Calculated properties

tetragonal Pt6TiZn (P4/mmm)
functional: SevenNet-0 (machine-learned potential)
C44: 53.74 GPa
Poisson's ratio (Voigt–Reuss–Hill average): 0.397
polycrystalline longitudinal elastic wave velocity v_l: 3.957 km s⁻¹
S-wave velocity of the polycrystalline material: 1.639 km s⁻¹
θ_D from the mean sound velocity: 222.0 K